Task: estimate the DD-PBE0 on HSE06 geometries result for Hf on Al's site next to interstitial H in α-Al2O3 (R-3c) (charge +1, spin 1/2, about C1 symmetry, nucleus: Al with 6 O at 1.89 to 1.93 Å and 1 H at 1.93 Å, 1.93 Å from the atom with the most spin) (remark: this charge is never the stable one).
Answer: aluminum-27 nuclear quadrupole coupling eQV_zz/h 0.57 MHz and site spin magnetisation (Voronoi-cell integration) -0.004 electrons

Q: What does r2SCAN on HSE06 geometries give for the vacancy–Y complex (V$_{\mathrm{N}}$–Y$_{\mathrm{Al}}$) in w-aluminum nitride (charge -1, spin 1, about Cs symmetry, nucleus: Al with 3 N at 1.90 to 1.95 Å, 2.85 Å from the atom with the most spin) (remark: the ground state is unsure)?
A: The aluminum-27 nuclear quadrupole coupling eQV_zz/h is 5.14 MHz and the site spin magnetisation (Voronoi-cell integration) is 0.281 electrons.